optB88-vdW gives the (100) YRu2GeSi surface (space group I4mm) (6.2 Å film) (remark: doubtful: it includes the strain energy of another functional's geometry) a surface formation energy of 2.1 J m⁻².

PET-OMat-S (machine-learned potential) gives the (010) ZrTiN surface (space group C2/m) (7.9 Å film) a surface formation energy of 2.0 J m⁻².

DFT (LDA) predicts that the (110) ZnSnBi2 surface (space group I-42d) (4.6 Å film) (remark: doubtful: it includes the strain energy of another functional's geometry) has a surface formation energy of 0.4 J m⁻².

hybrid DFT (HSE06) gives the (10-10) MgNi4Ga3 surface (space group R-3m) (3.6 Å film) (remark: doubtful: it includes the strain energy of another functional's geometry) a surface formation energy of 1.6 J m⁻².

hybrid DFT (HSE06) predicts that the (11-20) In4AlAs3Sb2 surface (space group R3m) (4.4 Å film) (remark: doubtful: it includes the strain energy of another functional's geometry) has a surface formation energy of 0.4 J m⁻².

DFT (r2SCAN) gives the (11-20) surface of LuPtP (space group P-6m2) (8.1 Å film) a surface formation energy of 1.5 J m⁻².

MACE-MPA-0 (machine-learned potential) gives the (11-20) IrRhNi2Al4 surface (space group R-3m) (10.4 Å film) a surface formation energy of 1.5 J m⁻².

DFT (r2SCAN) predicts that the (110) lead metastannate surface (space group C2/m) (12.7 Å film) has a surface formation energy of 0.7 J m⁻².

r²SCAN+SOC predicts that the (010) ScAsTe surface (space group Pnma) (3.9 Å film) (remark: doubtful: it includes the strain energy of another functional's geometry) has a surface formation energy of 0.6 J m⁻².

PET-OMAD-S (machine-learned potential) predicts that the (110) surface of YNb2Ru3 (space group P4/mmm) (4.4 Å film) has a surface formation energy of 1.8 J m⁻².

PET-OMAD-S (machine-learned potential) gives the (101) surface of La4YSn3 (space group I4/mcm) (11.1 Å film) a surface formation energy of 0.7 J m⁻².

N12-SX predicts that the (10-10) surface of Po (space group R-3m) (5.5 Å film) (remark: doubtful: it includes the strain energy of another functional's geometry) has a surface formation energy of 0.3 J m⁻².

DFT (r2SCAN) gives the (100) PtCu3 surface (space group I4/mmm) (9.3 Å film) a surface formation energy of 1.9 J m⁻².

PET-MAD-S 1.6 (machine-learned potential) predicts that the (100) Y2RuF2 surface (space group I4/mmm) (3.5 Å film) has a surface formation energy of 1.0 J m⁻².

DFT (r2SCAN) predicts that the (001) Na4SnSe4 surface (space group P-421c) (3.6 Å film) has a surface formation energy of 0.3 J m⁻².

DFT (PBEsol) gives the (11-20) Ti4GaAlN2 surface (space group P-6m2) (7.4 Å film) a surface formation energy of 2.5 J m⁻².

optPBE-vdW predicts that the (11-20) Ti2SnO6 surface (space group P-31m) (10.0 Å film) (remark: doubtful: it includes the strain energy of another functional's geometry) has a surface formation energy of 1.2 J m⁻².

hybrid DFT (HSE06) predicts that the (100) FeCo5Ni2 surface (space group I4/mmm) (5.2 Å film) (remark: doubtful: it includes the strain energy of another functional's geometry) has a surface formation energy of 1.8 J m⁻².

DFT (PBEsol) gives the (100) MgGa2SiAs4 surface (space group I-42m) (11.5 Å film) a surface formation energy of 1.2 J m⁻².

r²SCAN+SOC gives the (001) Ta2Mo2C3 surface (space group C2/m) (10.4 Å film) a surface formation energy of 2.3 J m⁻².

hybrid DFT (HSE06) gives the (001) CaPt4Ge2 surface (space group P42/mnm) (3.9 Å film) (remark: doubtful: it includes the strain energy of another functional's geometry) a surface formation energy of 1.3 J m⁻².

hybrid DFT (HSE06) predicts that the (010) surface of Nb5V (space group C2/m) (6.8 Å film) (remark: doubtful: it includes the strain energy of another functional's geometry) has a surface formation energy of 2.2 J m⁻².

DFT (PBEsol) gives the (100) Ba2TbNbO6 surface (space group I4/m) (8.9 Å film) a surface formation energy of 1.0 J m⁻².

hybrid DFT (HSE06) predicts that the (010) surface of Ir6Zn5Ge (space group Cmmm) (12.7 Å film) (remark: doubtful: it includes the strain energy of another functional's geometry) has a surface formation energy of 2.0 J m⁻².

hybrid DFT (HSE06) predicts that the (10-10) Ti3MoAl2 surface (space group P-3m1) (7.7 Å film) (remark: doubtful: it includes the strain energy of another functional's geometry) has a surface formation energy of 2.5 J m⁻².

MACE-MPA-0+D3(BJ) (machine-learned potential) predicts that the (010) surface of Ba2GeO2S2 (space group P21/m) (15.3 Å film) has a surface formation energy of 0.6 J m⁻².

DFT (PBEsol) gives the (100) Fe3Pt4Ni2 surface (space group C2/m) (7.8 Å film) a surface formation energy of 2.4 J m⁻².

DFT (r2SCAN) gives the (101) CaNi4Si2 surface (space group I4/mcm) (5.1 Å film) (remark: doubtful: the cells may differ in a second way, such as a distortion that only some of them made, so their differences needn't come from the stated change) a surface formation energy of 1.5 J m⁻².

r²SCAN+SOC predicts that the (100) Mg6RhAg surface (space group I4/mmm) (4.6 Å film) (remark: doubtful: it includes the strain energy of another functional's geometry) has a surface formation energy of 1.0 J m⁻².

DFT (PBEsol) predicts that the (010) Y4SnTe4 surface (space group C2/m) (6.4 Å film) has a surface formation energy of 0.9 J m⁻².

hybrid DFT (HSE06) predicts that the (10-10) Ti3Rh4Au surface (space group R-3m) (3.8 Å film) (remark: doubtful: it includes the strain energy of another functional's geometry) has a surface formation energy of 2.1 J m⁻².

hybrid DFT (HSE06) predicts that the (10-10) BaPdIn surface (space group P-62m) (20.1 Å film) (remark: doubtful: it includes the strain energy of another functional's geometry) has a surface formation energy of 0.5 J m⁻².